Computed values

r²SCAN+rVV10 predicts that the (100) surface of SrAuIn in Pnma has a workfunction of 2.63 eV. DFT (PBE) predicts that RbIrSn4(001) in I4/mcm, No. 140 has a workfunction of 1.27 eV. r2SCAN meta-GGA predicts that Pt5AgP(112) in P4/mmm, No. 123 has a workfunction of 5.35 eV. DFT (PBE) predicts that NbPSe(011) in Immm, No. 71 has a workfunction of 5.17 eV. r2SCAN meta-GGA predicts that PtGa(110) in Pm-3m, No. 221 has a workfunction of 4.82 eV. DFT (PBE) gives the (10-10) surface of SrRh3B2 in P6/mmm a workfunction of 2.69 eV. r²SCAN+rVV10 gives YRhZn(101) in Pnma, No. 62 a workfunction of 4.02 eV. r2SCAN meta-GGA gives the (010) surface of Rh2Si in Pnma a workfunction of 4.82 eV. r²SCAN+rVV10 gives Zr2ReNi(311) in Fm-3m, No. 225 a workfunction of 3.46 eV. r²SCAN+rVV10 gives AcBeGe(10-12) in P6_3/mmc, No. 194 a workfunction of 3.17 eV. r2SCAN meta-GGA gives ScRuH(100) in Pmma, No. 51 a workfunction of 4.40 eV. r2SCAN meta-GGA predicts that niobium diphosphide(10-1) in C2/m, No. 12 has a workfunction of 5.32 eV.